Simulation summary

formula  space group  case  theory  remark  result
O-deficient site (V_O) with added S close to the a-SiO2/a-InGaZnO4 interface  -  z = 0.8 Å into amorphous InGaZnO4, with z = 0 at interface 1  DFT (r2SCAN)  one site in one model; shallow levels aren't counted; includes a wider rearrangement of the stack  preferred charge state for a Fermi level at the valence band top of amorphous InGaZnO4 4 e; stable charge state with the Fermi level at the conduction band minimum of a-InGaZnO4 0.00 e
Hf0.5Zr0.5O2 (polar orthorhombic Pca2₁) doped with Er on 6.25% of the cation sublattice and charge-balanced by vacancies on 1.56% of O sites  -  zero external stress, single Hf15Zr15Er2O63 SQS cell, lowest-lying free (unconstrained) switching path found, 32-f.u. cell  DFT (LDA)  not checked against measurements  ferroelectric switching barrier 34.0 meV per formula unit
gaseous V(NMe2)2  -  name: bis(dimethylamido)vanadium  binary-encounter-Bethe (BEB) theory on Hartree-Fock orbitals with an ωB97M-V threshold  not checked against measurements; Hartree-Fock's electronic state may differ from DFT's  electron-impact ionization rate constant (Maxwellian EEDF, Te = 2 eV) 1.1e-15 m³/s; electron-impact ionization rate constant (Maxwellian EEDF, Te = 3 eV) 5.9e-15 m³/s; electron-impact ionization rate constant (Maxwellian EEDF, Te = 5 eV) 3e-14 m³/s; electron-impact ionization rate constant (Maxwellian EEDF, Te = 10 eV) 1.4e-13 m³/s
O interstitial in amorphous In-Ga-Zn-O (In:Ga:Zn = 4:1:1)  -  at the position where it settles into a peroxide moiety at charge 0, one O threefold coordinated by In at 2.22, 2.30 and 2.30 Å, the other twofold at 2.16 and 2.17 Å  DFT (r2SCAN)  a learned potential made the glass; not checked against measurements, and a related check on crystals missed; one site in one model; includes a lasting rearrangement of the glass  charge-state transition level (0/2−) referenced to the VBM 0.71 eV
aqueous ligand substitution [NbOF(OH)2(H2O)2] + HF → [NbOF2(OH)(H2O)2] + H2O  -  -  ωB97M-V/SMD//B3LYP-D4 with 12 explicit outer waters  not checked against measurements, and ωB97M-V/SMD's mean absolute error on binding constants is 1.8 log units  log_10 K (25 °C) 4.7; standard Gibbs free energy of reaction at 25 °C -27.1 kJ mol⁻¹
Ge–Si bond oxidation by aqueous HO2⁻ in the Ge(OSiH3)(SiH3)2-SiH3 cluster model of native-oxide-covered SiGe  -  with 3 extra water molecules treated explicitly, 1 mol L⁻¹ etchant, oxidation via a multistep mechanism  ωB97M-V/SMD//B3LYP-D4  this method missed its lab check; no saddle was found, so a constrained structure stands in for it  G_rel of the 1st TS (forming Ge–O bond, 25 °C, zero at separated reactants) 18.3 kJ mol⁻¹
clean (110) surface of RuAl  -  N atom (bonded to 2 Ru and Al of the surface) of adsorbed atomic N, coverage = 1.00/nm2  r2SCAN on r2SCAN+rVV10 geometries  -  Bader effective charge of nitrogen in the ground state -1.08 e; Bader charge of N with the core hole (hole charge included) -1.07 e; adsorbate's uptake of Bader electrons in response to core ionisation (overstates the charge transfer) 0.98
Mg-Si co-doped wurtzite Al0.75Sc0.25N with 2.08% Mg and 2.08% Si on the cation sites  -  zero stress, one Al34Sc12SiMgN48 special quasirandom structure (SQS), single-domain  r2SCAN+rVV10  -  clamped-ion piezoelectric coefficient e33 -0.51 C/m2; internal-relaxation part of the piezoelectric stress coefficient e33 2.68 C/m2; clamped-ion elastic stiffness C33 389 GPa
SiH4 on hydroxylated α-quartz SiO2(0001) with 9.7 geminal (Q2) silanols per nm²  -  non-dissociative adsorption, θ = 0.70 nm⁻²  rev-vdW-DF2//r2SCAN+rVV10  the same calculation in r2SCAN+rVV10 missed its lab check  ΔE_ads (negative means binding) -0.17 eV
amorphous InGaZnO4 (cooled at 270 K/ps)  -  Zn atom (bonded to 4 O; 3.50 Å from the defect) at interstitial H (charge +1; as a hydroxyl; nearest metals Zn at 2.4 Å, In at 2.6 Å, Ga at 2.6 Å, In at 2.8 Å and In at 2.9 Å)  DFT (r2SCAN)  such values missed their lab check; a learned potential made the glass  nuclear quadrupole coupling constant C_Q of ⁶⁷Zn -21.4 MHz; electric-field-gradient (EFG) asymmetry η 0.65
reaction [MoF5(H2O)]⁻ + F⁻ ⇌ [MoF6]²⁻ + H2O in aqueous solution  -  -  r2SCAN-D4/SMD//B3LYP-D4 with no outer waters  the same calculation in ωB97M-V/SMD missed its lab check; the method's mean absolute error on like measurements is 8.8 log units  log10 of the stability constant at 25 °C 14.9
initially bare Cu(110), after adsorbing 16.7 F per nm²  -  0.72 nm² cell  r2SCAN+rVV10  a rebuilt layer, which a real surface needn't reach  mean net Bader charge on added F coordinated to 3 Cu and lying more than 0.6 Å below at least one of them -0.72 e; average bond distance r(F–Cu) for added F located more than 0.6 Å below the topmost of its 3 bonded Cu 2.027 Å
Tl + Bi system (two neutral atoms in free space)  -  lowest electronic state found, classical scattering, repulsive part of the potential, vs. center-of-mass energy  scalar-relativistic CCSD(T)  not checked against measurements  cross section for momentum transfer at an energy of 100 eV 6.34 Å²; cross section for momentum transfer at an energy of 300 eV 4.29 Å²
Pd3Bi  Pmma, orthorhombic  r²SCAN geometry, cell setting with c < b < a  r2SCAN + SOC  -  ρ₀λ product along a (constant mean free path approximation) 22.2 ×10⁻¹⁶ Ω m²; b-axis ρ₀λ figure of merit in the constant-mean-free-path approximation 29.2 ×10⁻¹⁶ Ω m²; resistivity–mean free path product for transport along c, constant-λ approximation 14.7 ×10⁻¹⁶ Ω m²; resistivity scaling figure of merit ρλ (constant-λ approximation, from orientation-averaged σ) 20.3 ×10⁻¹⁶ Ω m²
gaseous RhCp(CO)  -  name: carbonyl(cyclopentadienyl)rhodium  CCSD(T)//ωB97X-D3(BJ)  not checked against measurements; a ground state's spin is unsure  ionization energy without geometry relaxation 7.03 eV; adiabatic ionization energy 6.84 eV; electron affinity (vertical) 1.22 eV; EA_adiab 1.56 eV
rutile-phase TiO2  -  (111) film, -1% biaxial strain, space group C2/m, ideal rutile axes with a ≤ b  DFT-PBEsol  the same calculation in PBEsol on the r2SCAN+rVV10 structure missed its lab check; its symmetry isn't settled  high-frequency dielectric constant along a 7.39; high-frequency dielectric constant along b 7.39; optical dielectric constant along the c axis 8.77
reaction Pt(CH3)2(cod)* → Pt(CH3)2* + cod* on Si-terminated PtSi(011) (axes b < a < c)  -  cod: 1,5-cyclooctadiene  harmonic transition-state theory on rev-vdW-DF2  this method missed its lab check on barriers; a pose with a barely broken bond is lower; it probably has a faster way to split; DFT didn't follow the whole path; the saddle is mainly another motion than the bond's breaking  log10 kb (s⁻¹ per site, unit coverages) at 300 °C -4.5
β-ZrF4(-111) surface  -  top Zr atom (originally bonded to 6 F) carrying 2 acac (the surface has 2 F fewer), 1.80 nm^2 surface supercell  r2SCAN+rVV10  -  q_Bader(Zr) 2.78 e; summed ligand Bader charge -1.08 e; outward displacement of the Zr atom 1.28 Å; d_min(Zr–surface) 2.11 Å; number of unbroken bonds between the Zr atom and the surface 3
bulk InAs (F-43m) in which 1.56% of the indium sites are occupied by magnesium (impurity density 2.8×10²⁰ cm⁻³)  -  r2SCAN+rVV10-optimized lattice of the undoped material, ordered uncharged dopants  DFT (r2SCAN)  the same calculation in HSE06 missed its lab check  change in m_opt with SOC relative to without SOC (undoped host, RBA, matched hole density) 21 %
the reaction MoH2(EtCp)2(g) + 14 O2(g) → Mo(s) + 14 CO2(g) + 10 H2(g)  -  -  r2SCAN+rVV10//rev-vdW-DF2  this method missed its lab check, putting depositions too far uphill  reaction energy without zero-point or thermal corrections -52.70 eV; free energy of reaction, ΔGr, at 200 °C and a partial pressure of 1 bar for each gas -58.92 eV; free energy of reaction, ΔGr, at 300 °C and a partial pressure of 1 bar for each gas -59.95 eV; free energy of reaction, ΔGr, at 400 °C and a partial pressure of 1 bar for each gas -61.00 eV
gaseous CuCl(NMe3)  -  name: chloro(trimethylamine)copper  ωB97M-V//ωB97X-D3(BJ)  not checked against measurements; the double hybrid and the other functionals disagree  ionization energy without geometry relaxation 8.62 eV; adiabatic ionization energy 8.52 eV
gaseous MoF2(OH)⁻  -  triplet, anion of: difluoro(hydroxo)molybdenum  ωB97M-V//ωB97X-D3(BJ)  the singlet is spin-contaminated, so the true gap is probably about twice this; a ground state's spin is unsure  S–T gap E_singlet − E_triplet (without ZPVE) 0.40 eV
Ir(111)/Si-terminated 3C-SiC(111) coincidence interface containing Th  -  one solute atom per 0.77 nm², with SiC strained 1.9% and 1.9% to fit a 4:3 surface-cell match at 30° rotation  RPBE  not checked against measurements; an idealized interface, with no sites tried inside the SiC  segregation energy at the most stable site, relative to a substitutional site in bulk Ir (negative = favorable segregation) -1.65 eV
clean (100) surface of ZrN  -  etch step HCl(g) → Cl (on 1 Zr) + H (on 1 N) (HCl splitting its H-Cl bond, starting over Zr and N), 1.36 nm^2 surface supercell  rev-vdW-DF2//r2SCAN+rVV10  not checked against measurements  reaction energy ΔEr from the isolated reactants to the product -1.68 eV